Rh-site Cu at the [1-10] symmetric tilt Σ3 (111) grain boundary in CsCl-type RhAl, substitutional at the most compressed Rh site, one solute per 0.61 nm² | r²SCAN (remark: not checked against measurements; the solute relaxes over 1 Å off that site) | E_seg vs. substitutional solute in bulk RhAl (E_seg < 0: segregation favored): -0.55 eV